Computed values

Task: estimate the DFT (PBEsol) result for tetragonal silver cadmium iodide in I4̄2m (-1.2% equibiaxial strain in (100)).
Answer: E_strained − E_unstrained 0.557 meV atom⁻¹ and average in-plane stress (σxx + σyy)/2 (tensile > 0) -0.209 GPa

Task: estimate the PET-OMat-S (machine-learned potential) result for rhombohedral HgCd₄S₃Te₂ in R3m (sheared by +4.5% between the [112̄0] and [11̄00] axes).
Answer: E_strained − E_unstrained 3.213 meV atom⁻¹ and tangential stress 0.754 GPa

Q: What does r2SCAN meta-GGA give for rhombohedral GaSb (gallium antimonide) in R3̄m (+2% [0001] uniaxial strain)?
A: The E_strained − E_unstrained is 3.659 meV atom⁻¹ and the uniaxial stress σ (positive in tension) is 1.975 GPa.

Task: estimate the CHGNet 0.3.0 (machine-learned potential) result for trigonal AlIn₃P₂As₂ in P3m1 (-1.5% [11̄00] uniaxial strain).
Answer: E_strained − E_unstrained 0.261 meV atom⁻¹ and uniaxial stress σ (positive in tension) -0.370 GPa